DFT results

At the r2SCAN+rVV10 level, C2PtRb2 (space group #164) shows a bulk modulus of 43 GPa.